Calculations on Y₃PtAl₃Si₂ [P6̄2m, #189] with MS-B86bl yield a computed bandgap of 0.00 eV.
With DFT-PBEsol, we obtain for AgCd₂TlS₄ [I4̄2m, #121] an isotropic shear modulus μ (Hill approximation) of 15.80 GPa, an aggregate Young's modulus Y (VRH) of 43.55 GPa, an elastic modulus C11 of 71.14 GPa, an elastic modulus C12 of 54.50 GPa, an elastic modulus C13 of 53.46 GPa and an elastic modulus C33 of 70.44 GPa.
Calculations on neutral interstitial H in CaInAlF₆ [P312, #149] (27-atom supercell) with DFT-PBEsol yield a net spin magnetization integrated over the cell of 1 μ_B and a largest single-site spin moment (m_max) of 0.223 μ_B.
Calculations on the (100) surface of Au2Cu8Si [C2/m] (6.3 Å film) with DFT (LDA) yield a DOS near EF (about ±0.2 eV) of 0.362 states/eV per atom.
Calculations on Cl substituting for S (next to 2 Ta and 1 V) in Ta2MoVS8 [Pmm2] (12.5% Cl) with vdW-DF-C09 yield a DOS near EF (about ±0.4 eV) of 0.465 states/eV per atom, a net spin magnetization integrated over the cell of 0.000 μ_B and a largest single-site spin moment (m_max) of 0.001 μ_B.
Calculations on Lu₃Sc₃Ru₄Al₂ [I4/mmm, #139] with DFT-PBEsol yield a V/N of 18.0 A^3/atom.
With vdW-DF-cx, we obtain for Sn substituting for Nb (site 2 of 5) in TiNb5Al2C4 [P3m1] (1 in 20) (remark: doubtful: it includes the strain energy of another functional's geometry) a substitution energy of 3.97 eV.
Calculations on Au7Zn2Ga2 [Imm2] with DFT-PBEsol yield a DOS near EF (about ±0.4 eV) of 0.281 states/eV per atom.
Calculations on Ga replacing Ge (site 2 of 3) in Sn₂Ge₃Si₇ [Pm, #6] (1 out of 6) with rSCAN (remark: doubtful: it includes the strain energy of another functional's geometry) yield a substitution energy of 0.17 eV.
Calculations on a (001)-cut slab of WPd₄ (about 8 Å thick, with nickel in place of the outermost palladium) with DFT (LDA) yield a DOS near EF (about ±0.2 eV) of 1.039 states/eV per atom.
Calculations on FePd₂Al₄ [R3̄m, #166] with DFT-r2SCAN yield a DOS near EF (about ±0.4 eV) of 0.419 states/eV per atom.
Calculations on a neutral Sn vacancy in Ag2CuSnSe4 [I-4] (32-atom cell) with GAM yield a DOS near EF (about ±0.4 eV) of 0.697 states/eV per atom.
Calculations on Nb₅S₂(110) [I4/mmm, #139] (d_slab = 7.1 Å) with DFT-r2SCAN yield a surface energy σ of 1.61 J/m².
Calculations on Ag₅Cu₂(101) [I4/mmm, #139] (d_slab = 11.3 Å) with PET-MAD-S 1.6 (machine-learned potential) yield a surface energy σ of 1.19 J/m².
Calculations on NbV₄W₅(110) [P4/mmm, #123] (d_slab = 8.7 Å) with DFT (LDA) (remark: doubtful: it includes the strain energy of another functional's geometry) yield a surface energy σ of 3.39 J/m².
With DFT-r2SCAN, we obtain for Ca₃PdCu [P2₁/m, #11] a minimum interatomic distance of 2.379 angstrom.
Calculations on TiNbNi [Ima2] with HLE17 yield a DOS near EF (about ±0.2 eV) of 1.166 states/eV per atom.
With rev-vdW-DF2, we obtain for HfZr₂TiN₄(112̄0) [P3m1, #156] (d_slab = 6.2 Å) a DOS near EF (about ±0.2 eV) of 0.571 states/eV per atom.
With HISS, we obtain for ZrWCoSi₂(100) [I4̄m2, #119] (d_slab = 7.5 Å) a computed bandgap of 0.00 eV.
With DFT-r2SCAN, we obtain for Y8BTe4S3 [R-3m] a unit-cell parameter a of 8.122 angstrom and a unit-cell parameter c of 20.95 angstrom.
With GFN1-xTB (tight binding), we obtain for Re substituting for Mo in ZrWMo2S8 [P-6m2] (1 in 6) (remark: doubtful: it relaxed to a cell whose proportions differ from the given one's by over 8%) a DOS near EF (about ±0.4 eV) of 0.341 states/eV per atom.
With HSEsol, we obtain for Pb substituting for In (site 1 of 2) in ScInAlN3 [P3m1] (1 in 6) (remark: doubtful) a net spin magnetization integrated over the cell of 0.500 μ_B and a largest single-site spin moment (m_max) of 0.089 μ_B.
Calculations on Rh replacing Sn in SrSnO₃ [Imma, #74] (doped with 25% rhodium) with HSEsol (remark: doubtful) yield a computed maximum bandgap in the neighbourhood of the Fermi energy of 1.300 eV. In the lab, undoped SrSnO3 (orthorhombic perovskite, Pnma) shows a band gap of 4.27 eV (indirect).
Calculations on CsLiCdSe₂ [I4̄m2, #119] with DFT-PBEsol yield an elastic modulus C33 of 35.86 GPa, an elastic modulus C44 of 13.05 GPa, a Hill-averaged Poisson ratio of 0.244, a longitudinal sound velocity vl (polycrystalline) of 3.009 km/s, a shear sound speed (polycrystalline) of 1.750 km/s and a Debye temperature ΘD from the average sound velocity of 191.4 K.